{"formula": "orthorhombic TiW₂HfO₈", "sg": "Cmmm, no. 65", "case": "constrained to the HfZr₂TiO₈ lattice", "xc": "PBEsol", "density of states within about 0.4 eV of the Fermi energy [states/eV per atom]": 0.514}
{"formula": "ZrAgZnIn", "sg": "P4mm", "xc": "PBEsol", "remark": "without LO-TO splitting", "highest Γ-point phonon frequency [cm⁻¹]": 192}